Calculated properties

formula, symmetry, system, theory, remark, result
SrAgTeF, P4/nmm, "Bi_Te, 1 in 8", DFT-PBEsol, -, substitution energy 1.6 eV
Cd₄Hg₂Se₅Te, P3m1, "In_Cd (site 4 of 4), 1 in 16", DFT (LDA), -, calculated gap between filled and empty levels 0.000 eV
GaAlS2Se, Cm, "neutral Al vacancy, 30-atom cell", PBE0, -, calculated widest gap near the Fermi level 1.561 eV; calculated gap between filled and empty levels 0.000 eV
ScAgGa, P6₃/mmc, -, DFT-r2SCAN, -, energy of formation -0.5 eV per atom
Mg₂CdZn₃Te₆, P1, "In_Mg (site 2 of 2), 1 in 4", DFT-HSE06, -, calculated widest gap near the Fermi level 1.300 eV; calculated gap between filled and empty levels 0.000 eV
TiRhAs, -, "(110)-oriented slab, about 8 Å thick (on the ordered crystal's own axes), with P for the outermost As", DFT-PBEsol, -, mean distance to the nearest neighbour 2.421 Å; height between the outermost atoms 6.023 Å; distance from a replaced site to the nearest atom of the rest of the film 2.464 Å
MgGaAs, C2, -, MACE-MPA-0 (machine-learned potential), doubtful, volume 23 Å³ per atom
RuRh₅Ni₂, I4/mmm, "Os_Ru, 1 in 4", PBEsol+DMFT, -, largest lasting moment of a d shell in the paramagnet 0.433 μB; largest instantaneous moment of a d shell 1.660 μB
NaLi4NBr2, R-3m, -, DFT-HSE06, -, calculated smallest direct gap 2.534 eV; hole mass (harmonic mean over directions) 1.069 m_e
ordered HgSe₀.₅Te₀.₅, R3m, -, PET-MAD-S 1.6+D3(BJ) (machine-learned potential), -, energy of formation -0.2 eV per atom
mitrofanovite Pt3Te4, R-3m, "Nb substituting for Pt (next to 6 Te), 1 in 12", PET-OMat-S (machine-learned potential), -, substitution energy 1.1 eV
Ta6Nb2CN3, P2/m, "neutral Ta vacancy (site 2 of 3), 24-atom cell", r2SCAN+D3(BJ)-ATM, -, density of states within about 0.4 eV of the Fermi level 0.395 states/eV per atom
TiTaAl₂, P4/mmm, "V_Al⁰, 32-atom cell", DFT-r2SCAN, -, density of states within about 0.4 eV of the Fermi level 0.603 states/eV per atom
ordered CaMg₀.₅Zn₀.₅Bi₂, I4̄m2, -, r2SCAN+rVV10, doubtful, density of states within about 0.4 eV of the Fermi level 0.125 states/eV per atom
ordered InP₀.₂As₀.₈, Imm2, "(100) facet, 8.5 Å film", HSE03, -, calculated smallest direct gap 1.414 eV
BaCaZnSe₃, Cmcm, "V_Ba⁰, 36-atom cell", DFT-r2SCAN, -, mean outward shift of the defect site's first shell of neighbours 0.064 Å; largest shift of a host atom 0.147 Å
Na₂AgTlF₆, R3, "Tl_Ag⁰, 40-atom cell", DFT-HSE06, -, mean outward shift of the defect site's first shell of neighbours 0.146 Å; largest shift of a host atom 0.239 Å
Rh₂NiAl₃, P4/mmm, -, DFT-r2SCAN, -, lattice constant a 2.962 Å; lattice constant c 8.714 Å; density 7.501 g/cm³; mean distance to the nearest neighbour 2.537 Å; shortest distance between two atoms 2.500 Å
Sc6SiS5, C2/m, -, PET-OMAD-S (machine-learned potential), -, shear modulus (Hill average) 55.73 GPa; Young's modulus (Hill average) 140.7 GPa; Poisson's ratio (Hill average) 0.263; longitudinal speed of sound in a polycrystal 6.923 km/s; transverse speed of sound in a polycrystal 3.928 km/s; elastic Debye temperature 500.4 K
AuSn3, C2, "neutral Au interstitial, 32-atom cell", vdW-DF-cx, -, density of states within about 0.4 eV of the Fermi level 0.424 states/eV per atom
V7Pt, I4/mmm, -, DFT-PBEsol, -, lowest optical phonon at the zone centre (negative if imaginary) 143.0 cm⁻¹
ordered Sr₁.₅Ca₀.₅Zn, P4/mmm, "V_Sr⁰ (14-fold site), 24-atom cell", DFT-PBEsol, -, density of states within about 0.4 eV of the Fermi level 0.926 states/eV per atom
Ru2Co3Ni5, P3m1, "Ir substituting for Co (site 2 of 3), 16.7% Ir", N12, -, density of states within about 0.4 eV of the Fermi level 1.376 states/eV per atom; spin polarisation near the Fermi level -35.91 %; net spin moment of the cell 11.94 μB; largest spin moment on one atom 1.664 μB
Sc5Ga2Te, Fmmm, "neutral Sc vacancy (12-fold site), 32-atom cell", DFT-PBEsol, -, density of states within about 0.4 eV of the Fermi level 1.170 states/eV per atom
Ba₂Ir₃AgSn₄, P4̄m2, -, DFT-r2SCAN, -, density of states within about 0.4 eV of the Fermi level 0.653 states/eV per atom
Ca₃Ag₂Zn, Cmmm, -, SG4, -, density of states within about 0.4 eV of the Fermi level 0.715 states/eV per atom
Hf₂Ir, Fd3̄m, "Sc_Hf (6-fold site), 1 in 16", DFT-PBEsol, -, density of states within about 0.4 eV of the Fermi level 0.898 states/eV per atom
LaRhSiN, P4/nmm, "(100) facet, 7.9 Å film", DFT (LDA), -, density of states within about 0.2 eV of the Fermi level 0.374 states/eV per atom
Mg₂Au₉Zn, P4/mmm, -, vdW-DF3-opt2, doubtful, density of states within about 0.4 eV of the Fermi level 0.286 states/eV per atom
Ca2Cu4SiGe, P-3m1, "Zn substituting for Cu (next to 3 Cu and 3 Si), 1 in 16", r2SCAN+SOC, -, density of states within about 0.4 eV of the Fermi level 0.345 states/eV per atom
Cd2ZnS2Te, Imm2, "(100) surface, 8.3 Å film", r2SCAN-L, doubtful: it includes the strain energy of another functional's geometry, surface energy 0.3 J/m²
ordered Ta₁.₅Nb₀.₅Mo, P4/mmm, "(110) facet, 6.8 Å film", r2SCAN+SOC, -, work function 4.7 eV